compound & symmetry & case & theory & remark & result \\
\hline
CoN & F$\bar{4}$3m & -3.6% uniaxial strain along [111] & DFT-LDA & - & mean density of states in a window of roughly ±0.2 eV centred on E$_F$ 0.681 states/eV per atom; ⟨v$_F$⟩ 5.079 10⁵ m/s; strain energy per atom 7.512 meV/atom; uniaxial stress (+ tensile, − compressive) -7.276 GPa \\
V$_2$TaCrC$_4$ & C2/m & - & GGA-PBEsol & - & mean density of states in a window of roughly ±0.2 eV centred on E$_F$ 0.504 states/eV per atom; electron spin polarization in an energy window around E$_F$ 3.66 %; highest spin moment of any atom 1.470 μ_B \\
WTaS$_2$Se$_2$ & P$\bar{6}$m2 & - & GGA-PBEsol & - & mean density of states in a window of roughly ±0.2 eV centred on E$_F$ 0.432 states/eV per atom \\
β-tin Ge & I41/amd & - & GGA-PBEsol & - & mean density of states in a window of roughly ±0.2 eV centred on E$_F$ 0.390 states/eV per atom; ⟨v$_F$⟩ 13.80 10⁵ m/s \\
Fe$_2$Co$_2$Pd$_3$Ni & P2/m & -1.6% biaxial strain in the (001) plane & WC & - & mean density of states in a window of roughly ±0.2 eV centred on E$_F$ 0.883 states/eV per atom; electron spin polarization in an energy window around E$_F$ -68.27 %; highest spin moment of any atom 2.930 μ_B \\
PtGeSi & P$\bar{6}$2m & at 3 GPa & GGA-PBEsol & - & mean density of states in a window of roughly ±0.2 eV centred on E$_F$ 0.426 states/eV per atom \\
MoReS4 & - & sheet & r²SCAN & - & mean density of states in a window of roughly ±0.2 eV centred on E$_F$ 0.560 states/eV per atom \\
TaWSe$_4$ & - & atomically thin sheet, +1% uniaxial strain in its plane, at right angles to a shortest lattice vector & GGA-PBEsol & - & mean density of states in a window of roughly ±0.2 eV centred on E$_F$ 0.534 states/eV per atom \\
Pd & I4/mmm & - & GGA-PBEsol & - & mean density of states in a window of roughly ±0.2 eV centred on E$_F$ 1.499 states/eV per atom; ⟨v$_F$⟩ 4.239 10⁵ m/s; energy with respect to the hexagonal close-packed structure 13.58 meV/atom \\
AgGaOSe & Pm & - & PBEsol+D3 & - & mean density of states in a window of roughly ±0.2 eV centred on E$_F$ 0.182 states/eV per atom \\
TiBiRu$_2$O$_6$ & R3 & +3% biaxial strain in the (11-20) plane, other dimensions held & GGA-PBEsol & - & mean density of states in a window of roughly ±0.2 eV centred on E$_F$ 0.539 states/eV per atom; electron spin polarization in an energy window around E$_F$ -65.67 %; highest spin moment of any atom 0.518 μ_B; strain energy per atom 25.68 meV/atom; average in-plane stress (tensile positive) 11.55 GPa \\
Ni2AuAlSb2 & R3m & -2.4% biaxial strain in the (0001) plane & r²SCAN+rVV10 & - & mean density of states in a window of roughly ±0.2 eV centred on E$_F$ 0.357 states/eV per atom \\
TiMnGa$_2$ & Cmmm & - & GGA-PBEsol & - & mean density of states in a window of roughly ±0.2 eV centred on E$_F$ 0.652 states/eV per atom; electron spin polarization in an energy window around E$_F$ 4.19 %; highest spin moment of any atom 2.496 μ_B \\
AlB2-type VB$_2$ & P6/mmm & -1% biaxial strain in the (0001) plane & r²SCAN & - & mean density of states in a window of roughly ±0.2 eV centred on E$_F$ 0.380 states/eV per atom; ⟨v$_F$⟩ 5.146 10⁵ m/s; strain energy per atom 3.943 meV/atom; average in-plane stress (tensile positive) -8.139 GPa \\
CsCl-type LiAu & - & - & AM05 & - & mean density of states in a window of roughly ±0.2 eV centred on E$_F$ 0.244 states/eV per atom; ⟨v$_F$⟩ 11.31 10⁵ m/s \\
ZrTiCl6 & P-31m & - & DFT-LDA & - & mean density of states in a window of roughly ±0.2 eV centred on E$_F$ 0.556 states/eV per atom; electron spin polarization in an energy window around E$_F$ 78.05 %; highest spin moment of any atom 0.422 μ_B \\
Ir$_6$Pt & R$\bar{3}$m & +0.5% uniaxial strain along [0001] & GGA-PBE & - & mean density of states in a window of roughly ±0.2 eV centred on E$_F$ 1.098 states/eV per atom; strain energy per atom 0.578 meV/atom; uniaxial stress (+ tensile, − compressive) 2.532 GPa \\
InWAs$_3$ & R$\bar{3}$c & - & GGA-PBEsol & - & mean density of states in a window of roughly ±0.2 eV centred on E$_F$ 0.496 states/eV per atom \\
ZrNbN$_2$ & P4/mmm & - & r²SCAN+rVV10 & - & mean density of states in a window of roughly ±0.2 eV centred on E$_F$ 0.428 states/eV per atom \\
PbCo$_2$CO & Fmmm & - & GGA-PBE & - & mean density of states in a window of roughly ±0.2 eV centred on E$_F$ 0.479 states/eV per atom; electron spin polarization in an energy window around E$_F$ -3.93 %; highest spin moment of any atom 0.156 μ_B \\
ordered Hf$_{0.5}$Ti$_{0.5}$C & Pmmn & - & r²SCAN & - & mean density of states in a window of roughly ±0.2 eV centred on E$_F$ 0.129 states/eV per atom \\
Ag & - & - & WC & doubtful & mean density of states in a window of roughly ±0.2 eV centred on E$_F$ 0.277 states/eV per atom \\
Sr$_2$MnCoO$_6$ & P4/mmm & - & AM05 & - & mean density of states in a window of roughly ±0.2 eV centred on E$_F$ 0.578 states/eV per atom; electron spin polarization in an energy window around E$_F$ 17.28 %; highest spin moment of any atom 2.278 μ_B \\
Cr2In & I4/mmm & +5.4% shear strain between [100] and [001] & r²SCAN & - & mean density of states in a window of roughly ±0.2 eV centred on E$_F$ 0.804 states/eV per atom; ⟨v$_F$⟩ 3.191 10⁵ m/s; strain energy per atom 12.75 meV/atom; shear stress 5.207 GPa \\
InLiO & P4/mmm & - & GGA-PBE & - & mean density of states in a window of roughly ±0.2 eV centred on E$_F$ 0.159 states/eV per atom \\
RuNi & R$\bar{3}$m & - & SCAN & - & mean density of states in a window of roughly ±0.2 eV centred on E$_F$ 1.062 states/eV per atom; ⟨v$_F$⟩ 4.424 10⁵ m/s \\
VWCN & Pmm2 & - & GGA-PBEsol & - & mean density of states in a window of roughly ±0.2 eV centred on E$_F$ 0.140 states/eV per atom \\
Al$_2$CS & R$\bar{3}$m & - & GGA-PBE & - & mean density of states in a window of roughly ±0.2 eV centred on E$_F$ 0.036 states/eV per atom \\
Li$_2$CdPb & Fm$\bar{3}$m & - & WC & - & mean density of states in a window of roughly ±0.2 eV centred on E$_F$ 0.341 states/eV per atom; ⟨v$_F$⟩ 10.45 10⁵ m/s \\
Ti$_3$Ni$_3$Al$_2$ & Pm & -2% uniaxial strain along [001] & WC & - & mean density of states in a window of roughly ±0.2 eV centred on E$_F$ 0.881 states/eV per atom \\
MoCrC$_2$ & P6$_3$/mmc & -0.5% biaxial strain in the (0001) plane & GGA-PBEsol & doubtful: the average over energy may be far from the value at the Fermi level itself, and can even change the other way & mean density of states in a window of roughly ±0.2 eV centred on E$_F$ 0.310 states/eV per atom \\
TaTiSi2 & Cmmm & -3% biaxial strain in the (001) plane & GGA-PBEsol & - & mean density of states in a window of roughly ±0.2 eV centred on E$_F$ 0.533 states/eV per atom; strain energy per atom 17.76 meV/atom; average in-plane stress (tensile positive) -6.446 GPa \\